crystal	symmetry	functional	result
LiNd2IrO6	P21/c	DFT (r2SCAN)	largest local spin moment inside an atomic sphere, neglecting 4f moments 0.80 Bohr magnetons; energy by which the best altermagnetic configuration is favored over the best non-altermagnetic one -21 meV per magnetic atom
Ba2Sb2Se5	No. 4	r2SCAN+rVV10	electron band mass 0.51 m0